DFT results

1. isolated neutral Co–Pb diatomic system, zero of energy at infinitely separated atoms, lowest electronic state obtained: scalar-relativistic CCSD(T) (remark: not checked against measurements; lacks spin-orbit coupling, which matters here; less sure, as one determinant describes the pair poorly) V(r = 1.3 Å) 51.58 eV, V(r = 1.8 Å) 4.278 eV, V(r = 2 Å) 0.463 eV, V(r = 2.2 Å) -0.963 eV
2. α-GaN, substitutional Pt on the Ga site, charge 0, spin 3/2, about C3v symmetry, nucleus: Ga with 4 N at 1.94 to 1.95 Å, 6.38 Å from the atom with the most spin, mean of 6 alike: PBEsol on HSE06 geometries (remark: the isotropic part lacks core polarization) gallium-69 contact hyperfine constant 2.30 MHz, dipolar hyperfine coupling T(⁶⁹Ga) (A∥ = A_iso + 2T) 0.28 MHz
3. Si(111) with a monolayer of H (one on each outermost Si atom), etch step (*Si)GeH2F → *SiF + GeH2(g) (GeH2 leaving), 1.15 nm² surface cell: rev-vdW-DF2//r²SCAN+rVV10 (remark: r2SCAN+rVV10 missed its lab check on desorption) ΔE for the reaction giving separated products 1.47 eV
4. ZrO2 (P42/nmc), interstitial Pd: hybrid DFT (HSE06) (remark: a lower state may be missing; less sure for a partly filled d or f shell; the host's gap may be too narrow; this method missed its lab check) trap level E_t − E_v (+4/+2) 2.05 eV, trap depth E_c − E_t (+4/+2) 3.68 eV, trap level E_t − E_v (+2/+1) 3.02 eV, trap depth E_c − E_t (+2/+1) 2.72 eV, trap level E_t − E_v (+1/0) 3.29 eV, trap depth E_c − E_t (+1/0) 2.45 eV
5. the gas-phase reaction MoCp2H2 → MoCpH2 + Cp: PBE0-D3(BJ) (remark: not checked against measurements; a ground state's spin is unsure) enthalpy of bond dissociation at 298 K 483.1 kJ/mol, entropy of reaction at 298 K and 1 bar 260 J/(mol K)
6. α-cristobalite SiO2(101) with 4.9 single silanols per nm², gain peak (mostly the O-H stretch of OH bonded to Si) in the infrared difference spectrum (after less before, reacting groups only, field normal to the surface, 20 cm-1 line width) of the step O-H* + SiH3(NiPr2) → O-SiH3* + HNiPr2, 1.6 nm² cell: r²SCAN+rVV10 (remark: such values missed their lab check in r2SCAN+rVV10; the product may have lower forms) harmonic vibrational wavenumber ν̃ 3806 cm⁻¹
7. amorphous InGaZnO4 generated with a cooling rate of 3 K/ps, Zn atom (bonded to 5 O; 3.99 Å from the defect) at an O vacancy (charge 0; the missing O was bonded to 1 In, 1 Ga and 1 Zn; nearest metals Ga at 1.5 Å, Zn at 1.8 Å, In at 1.8 Å, In at 3.4 Å and Zn at 3.4 Å): DFT (r2SCAN) (remark: such values missed their lab check; a learned potential made the glass) C_Q (e²qQ/h) of ⁶⁷Zn 18.5 MHz, electric field gradient asymmetry parameter 0.84
8. tetragonal CaCu4P2 (P4_2/mnm), r2SCAN-optimized geometry: LAK ⟨v_F⟩ 5.88 ×10⁵ m/s
9. B at the Rh(111)/β-Si3N4(0001) coincidence interface, A = 1.56 nm² per solute, coincidence lattice of 25:3 surface meshes, azimuthal rotation 30°, Si3N4 strained by 2% and 2%: DFT (r2SCAN) (remark: not checked against measurements; an idealized interface, with no sites tried inside the Si3N4; the host has moments that may be an artifact; may not be fully relaxed) free-surface segregation energy (interstitial, bulk Rh reference, solute on the Rh fracture face, negative = binding) -0.36 eV
10. isolated neutral Na–Si diatomic system, zero of energy at infinitely separated atoms, lowest electronic state obtained: scalar-relativistic CCSD(T) (remark: not checked against measurements) V(r = 2.4 Å) -1.189 eV
11. zircon-type HfSiO4, substitutional Mn on the Hf site, most stable configuration of each charge state: hybrid DFT (HSE06) (remark: the supercell may bias an open shell's anisotropy; not checked against measurements) algebraically smallest eigenvalue of P_ij, the elastic dipole tensor, in the 0 charge state (positive if the crystal expands) -11.6 eV, intermediate eigenvalue of the elastic dipole tensor in charge state 0 (positive for lattice expansion) -11.2 eV, largest eigenvalue of the defect force-dipole tensor at charge 0 (positive when the defect expands the lattice) 0.7 eV
12. elementary step CH3O* → HCHO* + H* at the Co/Si-terminated (110) surface of CoSi2: RPBE//rev-vdW-DF2 (remark: the barrier may be too low, as DFT didn't follow the whole path) activation barrier relative to the adsorbed reactant 1.31 eV
13. a 3-layer stack of WS2 in AbA CaC AbA stacking, sites lettered from the bottom, anions in capitals, in an applied vertical field D/ε0, positive upward, atoms held fixed, steps are vacuum above minus below, without the applied field's own drop: r²SCAN+rVV10 (remark: not checked against measurements) potential step at an applied field of 2 V/nm 3059.1 mV
14. Ba-substituted perovskite SrTiO3 (4 Ba on Sr sites per 8 formula units), one quasi-random cell, (001) film clamped to the lattice of SrMoO3, space group Cc, pseudocubic axes a ≤ b, single domain at 0 K and fixed strain: r²SCAN+rVV10 with PBEsol's Born charges and ε∞ (remark: this method missed its lab check; for one orientation of the dopants; seems to include a switch that may be irreversible; the cell is polar, so this may be a frozen ferroelectric's response; r2SCAN+rVV10 missed a lab check of how strain shifts anatase's soft mode; omits the quantum motion that keeps real SrTiO3 non-polar) induced polarization along the film normal at E = 1 MV/cm (softer bias polarity) 32.82 μC cm⁻², energy-storage density W at 1 MV/cm normal to the film in the softer sense 4.36 J/cm³
15. N on O's site in amorphous In-Ga-Zn oxide (In:Ga:Zn = 3:1:2), charge +1, as N bonded to an O, with O bonded to Ga at 1.87 Å, In at 2.25 Å, In at 2.40 Å, and N bonded to In at 2.11 Å, In at 2.18 Å, In at 2.18 Å: DFT (r2SCAN) (remark: a learned potential made the glass; the holes would rather be in the valence band) bond length d(O-N) 1.552 Å, highest local vibrational mode frequency of the defect (harmonic, frozen host) 761 cm⁻¹, Bader partial charge on that oxygen -0.95 e, Bader partial charge on that nitrogen -0.85 e
16. gas-phase dissociative electron attachment e⁻ + Ru(allyl)Cl(CO)3 → RuCl(CO)3⁻ + allyl: r²SCAN-D4//ωB97X-D3(BJ) (remark: not checked against measurements) thermochemical reaction threshold ΔE(0 K) -0.52 eV
17. hexagonal SiC (P6_3mc), 1/3[-1-123](11-22) slip, glide plane in the 0.99 Å interlayer gap: HSE06 on r²SCAN geometries (remark: not checked against measurements) unstable stacking-fault energy, relaxed only along the normal 5430 mJ/m²
18. N2 adsorbed on Ru(0001) with a precoverage of 5.9 NH nm⁻², surface cell area 1.02 nm²: r²SCAN+rVV10//rev-vdW-DF2 (remark: the same calculation in rev-vdW-DF2 missed its lab check on clean surfaces) surface binding energy of the adsorbate, E_b (negative if bound) -0.94 eV, change in E_ads with respect to the pristine surface (positive = less strongly bound) -0.10 eV
19. the gas-phase reaction Sn(OEt)4 → SnH(OEt)3 + MeCHO: r²SCAN-D4//PBE0-D3(BJ) (remark: not checked against measurements) ΔH_298K for the reaction 94.2 kJ/mol
20. clean tungsten (110) surface, reaction [C3H9O3Si]* + HfCp(NMe2)3 → NMe2* + [C3H9O3Si]Hf(C5H5)(NMe2)2* (HfCp(NMe2)3 = (cyclopentadienyl)tris(dimethylamido)hafnium) at a full inhibitor layer of trimethoxy(phenyl)silane (bound by SiPh(OMe)3 → SiC9H13O3* + ½ H2; 1.3 per nm²), 1.48 nm² slab cell, gas phase at 10 Pa: transition-state theory on r²SCAN+rVV10 (remark: not checked against measurements; with estimated vibrations) log₁₀ of the Arrhenius prefactor for the surface reaction starting from the adsorbed state, in s⁻¹, at 250 °C 8.2, log10 of the rate constant from the adsorbed state in s⁻¹ at 250 °C -13.6
21. monoclinic HfO2, Mo at an interstitial site, most stable configuration of each charge state: DD-r²SCAN (remark: the spin is unsure; not checked against measurements) trap level E_t − E_v (+1/0) 5.00 eV, pressure coefficient of ε(+1/0) − E_V 2 meV/GPa, pressure coefficient of E_C − ε(+1/0) 6 meV/GPa
22. vacant O site near the boundary between non-crystalline ZrO2 and non-crystalline Al2O3, 0.1 Å into the amorphous Al2O3 from interface 1, total charge 0, reaction: the O vacancy + H2 → 2 H on its cations: RPBE (remark: one path at one site in one model; the H2 is bound to the site; a doubtful saddle; no saddle lies above both ends; not checked against measurements) relative energy of the transition state (zero: separated neutral site and H2 gas molecule) 1.18 eV
23. pseudomorphic V on Cu(110): RPBE (remark: the same calculation in r2SCAN+rVV10 missed its lab check on wetting) differential formation energy per atom of monolayer 1, unstrained bulk metal reference (wetting if negative) 1.13 eV, incremental formation energy per atom of layer 2 vs. unstrained bulk metal -0.03 eV, excess surface energy of the monolayer-covered substrate over the bare substrate, bulk-metal reference 1.89 J/m², E_b(1 ML) = (E_slab + N E_atom − E_ML/slab)/N 3.71 eV, energy per atom for the first ML to go subsurface, under the outermost substrate layer -0.48 eV
24. OH-terminated a-TiO2 (4.1 groups/nm²) following O–H* + Ru(C5H4C2H5)2(g) → O–Ru(C5H4C2H5)* + C5H5C2H5(g), reaction Ru(EtCp)* + H2 → RuH* + EtCpH, 1.46 nm² supercell: rev-vdW-DF2//r²SCAN+rVV10 (remark: not checked against measurements; one patch of a glass that a learned potential made; other bonds change too) E(adsorbed products) − E(separated reactants) -0.15 eV, reaction energy from the separated reactants to the separated products 2.13 eV, product desorption energy 2.29 eV